Calculated properties

Q: What does r2SCAN+rVV10 give for Ge2Sn3Te5 in R3m, no. 160?
A: The theoretical band gap is 0.3 eV.

Q: What does r2SCAN+rVV10 give for Cs2O3Sn2 in I2_13, no. 199?
A: The density is 5.18 g/cm³, the energy above competing phases is -47 meV/atom and the cohesive energy is 4.06 eV/atom.
In the lab, Cs2O3Sn2 (orthorhombic, Pnma) shows a density of 4.84 g/cm³.

Task: estimate the r2SCAN+U result for Hf2MoO6 in P-1, no. 2.
Answer: density 9.06 g/cm³ and energy above competing phases 76 meV/atom

Q: What does DFT-r2SCAN give for Mo2S4Te6W3 in P1, no. 1?
A: The density is 7.42 g/cm³, the energy above competing phases is 39 meV/atom and the cohesive energy is 4.51 eV/atom.

Task: estimate the r2SCAN+U with the gap of HSE06, with independent particles result for Ni2Pd3O8 in R-3m.
Answer: film's extinction coefficient k at 365 nm 0.18 and film's refractive index n at 365 nm 3.36

Task: estimate the r2SCAN+rVV10 result for BaC2Pd in P4_1, no. 76.
Answer: volume 17 Å³ per atom

Task: estimate the r2SCAN+U result for V5O6 in P-1.
Answer: largest atomic moment 1.99 μB, magnetisation 0.00 T and lead of parallel spins over the best other order -200 meV per magnetic atom

Task: estimate the r2SCAN+rVV10 result for Ta8WOsSb2 in Pmm2.
Answer: net moment 0.0 μB per atom